Simulation summary

We ran DFT (r2SCAN) on MnCrN2 (space group P4/mmm) and found that its G is 160 GPa and its E is 394 GPa.